First-principles data

With DFT-r2SCAN, we obtain for an O atom (bonded to 2 Ga and 1 Zn; 2.85 Å from the defect) at an O vacancy holding one H (charge -1; as H on metal; the missing O was bonded to 2 In and 2 Zn; nearest metals In at 1.5 Å, In at 2.1 Å, Zn at 2.5 Å, Zn at 2.6 Å and Ga at 3.9 Å) in low-density amorphous structure of InGaZnO4 at 5.24 grams per cubic centimetre (remark: such values missed their lab check; a learned potential made the glass; metals trap two of the electrons, and in HSE06 such forms are almost never as stable as charge +1) a ¹⁷O QCC (C_Q) of 5.01 MHz and a quadrupolar asymmetry parameter ηQ of 0.46.